When Y2InN3 in Immm, No. 71 is calculated with DFT (PBE), the computed E_g is 1.27 eV. When TeMoO6 in P4mm is calculated with HSE06@PBE, the computed direct band gap is 3.049 eV.